Within GGA-PBEsol, ordered Sc₀.₅Ga₀.₅N (space group R3̄m, no. 166) (biaxial ε∥ = +0.5%, (0001) plane) is found to have a static dielectric constant of 47.4. AsVSe₄ (space group P6̄m2, no. 187) was studied in LDA, where its net magnetic moment equals 0.14 μB per atom. Within AM05, AlIn₂N₃ (space group P3m1, no. 156) (biaxial ε∥ = -1%, (0001) plane) is found to have a hole mass (harmonic mean over directions) of 0.206 m_e. Within GGA-PBE, PtCrO2 (space group C2/m) (-1.5% uniaxial strain along [001]) is found to have a density of states within about 0.4 eV of the Fermi level of 0.174 states/eV per atom, a largest spin moment on one atom of 2.684 μB, an energy relative to the unstrained cell of 3.050 meV/atom and a uniaxial stress, positive in tension of -5.593 GPa.